DFT results

cubic diamond (carbon), sulfur on a lattice site paired with sulfur on a lattice site (SC–SC), charge +1, spin 1/2, about C2h symmetry, nucleus: C with 4 C at 1.53 to 1.57 Å, 2.55 Å from the atom with the most spin, mean of 4 alike | DD-PBE0 on HSE06 geometries | A_iso(¹³C) 6.79 MHz | b(¹³C) (where A∥ = a + 2b) 0.69 MHz | Voronoi spin population of the atom 0.004 electrons
3C-carborundum, rhodium substituting for silicon (RhSi), 3C polytype, charge 0, spin 1/2, about C3v symmetry, nucleus: C with 4 Si at 1.88 to 1.89 Å, 4.76 Å from the atom with the most spin, mean of 3 alike | PBEsol on HSE06 geometries | A_iso(¹³C) 10.1 MHz | b(¹³C) (where A∥ = a + 2b) 1.20 MHz | Voronoi spin population of the atom 0.012 electrons
h-BN (space group P63/mmc), C on N's site next to a vacancy of B, at the measured lattice, charge -1, spin 1/2, about C1 symmetry, nucleus: C with 2 B at 1.56 to 1.69 Å and 1 N at 1.59 Å, part of the defect and with the most spin | DD-PBE0 on HSE06 geometries (remark: a lower, rearranged state exists) | A_iso(¹³C) 75.5 MHz | b(¹³C) (where A∥ = a + 2b) 58.1 MHz | Voronoi spin population of the atom 0.621 electrons
zincblende indium monophosphide, carbon substituting for phosphorus paired with carbon substituting for phosphorus (CP–CP), charge +1, spin 1/2, about Cs symmetry, nucleus: C with 1 C at 1.26 Å and 3 In at 2.34 to 2.57 Å, part of the defect, 5.12 Å from the atom with the most spin | DD-PBE0 on HSE06 geometries (remark: this charge is never the stable one) | A_iso(¹³C) -0.73 MHz | b(¹³C) (where A∥ = a + 2b) 0.02 MHz | Voronoi spin population of the atom -0.001 electrons
monoclinic zirconium(IV) oxide (space group P2₁/c, no. 14), carbon substituting for oxygen paired with nitrogen substituting for oxygen (CO–NO), charge 0, spin 1/2, on the O site with 4 Zr at a mean 2.21 Å and the O site with 3 Zr at a mean 2.09 Å, about C1 symmetry, nucleus: C with 1 N at 1.41 Å and 4 Zr at 2.13 to 2.46 Å, part of the defect, 1.41 Å from the atom with the most spin | HSE06 hybrid DFT (remark: this charge is never the stable one) | A_iso(¹³C) 4.98 MHz | b(¹³C) (where A∥ = a + 2b) 30.4 MHz | Voronoi spin population of the atom 0.356 electrons | PAW-sphere s spin population of the atom 0.006 electrons | p-orbital spin population in the atom's PAW sphere 0.155 electrons